First-principles data

Formula  Space group  Method  Remark  Energy of mixing from Tl5Cl2Br3 and In5Cl2Br3 in the C2/m structure [meV/atom]
TlIn4Cl2Br3  C2/m  optB88-vdW  doubtful: the cell and its end members may not have kept one structure  -0.783
In3Tl2Cl2Br3  Cm  GGA-PBEsol  doubtful: the cell and its end members may not have kept one structure  0.769